{"formula": "tetragonal magnesium molybdate", "sg": "I41/amd, no. 141", "xc": "r2SCAN", "remark": "has imaginary modes", "maximum imaginary frequency in the phonon spectrum (given as negative) [cm⁻¹]": -68, "phonon cutoff frequency [cm⁻¹]": 973, "highest LO phonon frequency at Γ [cm⁻¹]": 973}